DFT results

With DFT-LDA, we obtain for neutral Ta on the Si site (10-fold site) in orthorhombic pentatantalum trisilicide (Fmmm) (32-atom supercell) an average outward displacement of the defect's nearest neighbors of 0.043 Å and a largest atomic shift in the host crystal of 0.056 Å. Calculations on S substituting for P (site 1 of 3) in As4P3Cl3 (Pc) (1 in 12) with revPBE+D3(BJ) yield a theoretical widest band gap in the vicinity of the Fermi level of 0.452 eV and a theoretical E_LUMO − E_HOMO of 0.000 eV.